{"formula": "post-reaction complex of the ligand exchange SiHBr3 + AlH3 → SiH2Br2 + AlH2Br in the gas phase", "case": "singlet spin state", "xc": "ωB97M-V//ωB97X-D3(BJ)", "remark": "not checked against measurements", "enthalpy at 298 K relative to the separated reactants [kJ/mol]": -110.7}
{"formula": "o-hafnia", "sg": "Pca21", "case": "N-on-O substitution, charge +3, at a 3-fold site of O, C1 symmetry, local vibrational mode: the highest of 2, mainly a stretch of O-N", "xc": "r2SCAN meta-GGA", "share of the mode's kinetic energy (on the defect's N)": 0.62, "share of the mode's kinetic energy (on an O 1.45 Å from the defect's N)": 0.27, "share of the mode's kinetic energy (on an O 1.46 Å from the defect's N)": 0.10}